{"compound": "CuCr4VS8", "space_group": "F-43m", "system": "transition: Curie", "method": "r2SCAN fit to orders", "TC^MFA (total-energy mapping) [K]": 340, "θCW (fit to energies of magnetic configurations) [K]": 299, "magnon band width W_mag (fit to spin configurations) [meV]": 136, "spin wave stiffness coefficient from exchange constants fitted to spin configurations [meV Å²]": 163}
{"compound": "Cr3MgTe6", "space_group": "P-31m, No. 162", "system": "transition: Curie", "method": "r2SCAN fit to orders", "TC^MFA (total-energy mapping) [K]": 601, "θCW (fit to energies of magnetic configurations) [K]": 600, "magnon band width W_mag (fit to spin configurations) [meV]": 164, "spin wave stiffness coefficient from exchange constants fitted to spin configurations [meV Å²]": 479}